Zr2SiAsTe2 [P-4m2]
functional: PBEsol
electron-phonon resistivity at 300 K: 18.2 μΩ·cm

Li1 Mg1 Pd2 [Fm-3m]
functional: PBEsol
electron-phonon resistivity at 300 K: 3.1 μΩ·cm

Hf2NiP [Amm2]
functional: PBEsol
electron-phonon resistivity at 300 K: 53.3 μΩ·cm

Cu1 Si3 Y2 [Imm2]
functional: PBEsol
electron-phonon resistivity at 300 K: 23.3 μΩ·cm

D019 ZrNi3 [P63/mmc]
functional: r2SCAN
electron-phonon resistivity at 300 K: 21.7 μΩ·cm

Al2 Hf1 Zn1 [P4/mmm]
functional: r2SCAN
electron-phonon resistivity at 300 K: 6.3 μΩ·cm

Al1 Mg1 Rh2 [P4/mmm]
functional: r2SCAN
electron-phonon resistivity at 300 K: 3.0 μΩ·cm

Au1 Ba1 Ge1 [Fmm2]
functional: r2SCAN
electron-phonon resistivity at 300 K: 114.4 μΩ·cm

Al2 I1 La2 [P63/mmc]
functional: PBEsol
electron-phonon resistivity at 300 K: 32.1 μΩ·cm

H4 Li4 Pd1 [I4/mmm]
functional: r2SCAN
electron-phonon resistivity at 300 K: 20.2 μΩ·cm

In5 La3 Pd1 [P-62m]
functional: PBEsol
electron-phonon resistivity at 300 K: 65.4 μΩ·cm

D019 Ti3Ga [P63/mmc]
functional: r2SCAN
electron-phonon resistivity at 300 K: 51.7 μΩ·cm